Task: estimate the Boltzmann equation in r2SCAN, with Hg's mass set to 112.4 result for MgHgZn2S4 in I-42m (temperature: 300, mass of: Hg, mass: 112.4).
Answer: r2SCAN Boltzmann-transport lattice thermal conductivity κ_lat at 300 K, averaged over x, y and z, with the mass of one element artificially changed 4.56 W/m·K, maximum directional κL at 300 K from the r2SCAN phonon Boltzmann transport equation with one element's mass modified 4.91 W/m·K, κ_lat along the lowest-conductivity axis (T = 300 K, BTE, r²SCAN, mass of one atomic species changed) 3.85 W/m·K, ratio of maximum to minimum directional lattice thermal conductivity at 300 K from the Boltzmann transport equation with r2SCAN and an altered atomic mass for one element 1.27, κ_lat (avg., isotopically pure, 300 K, r2SCAN-BTE, mass of one element modified) 4.64 W/m·K and mean fractional linewidth ⟨Γ/ω⟩ at T = 300 K from the phonon BTE (r2SCAN, one element assigned a different mass) 2.02 %

Q: What does Boltzmann equation in r2SCAN, with Sr's mass set to 40.1 give for double perovskite Sr2ScSbO6 in P21/c (temperature: 300, mass of: Sr, mass: 40.1)?
A: The r2SCAN Boltzmann-transport lattice thermal conductivity κ_lat at 300 K, averaged over x, y and z, with the mass of one element artificially changed is 4.26 W/m·K, the maximum directional κL at 300 K from the r2SCAN phonon Boltzmann transport equation with one element's mass modified is 4.54 W/m·K, the κ_lat along the lowest-conductivity axis (T = 300 K, BTE, r²SCAN, mass of one atomic species changed) is 3.97 W/m·K, the ratio of maximum to minimum directional lattice thermal conductivity at 300 K from the Boltzmann transport equation with r2SCAN and an altered atomic mass for one element is 1.14, the κ_lat (avg., isotopically pure, 300 K, r2SCAN-BTE, mass of one element modified) is 4.26 W/m·K and the mean fractional linewidth ⟨Γ/ω⟩ at T = 300 K from the phonon BTE (r2SCAN, one element assigned a different mass) is 2.27 %.